Formula	Space group	Case	Method	Result
Mn12Ge5(110) slab	I4/m, #87	slab: large	DFT (r2SCAN)	DFT-r2SCAN adsorption energy of atomic nitrogen -1.08 eV; DFT-r2SCAN adsorption energy of atomic oxygen -1.84 eV; r2SCAN-calculated ΔΔE_ads(N − O) 0.763 eV
Nb3Te2(001) slab	I4/mmm, #139	slab: large	DFT (r2SCAN)	DFT-r2SCAN adsorption energy of atomic nitrogen 2.66 eV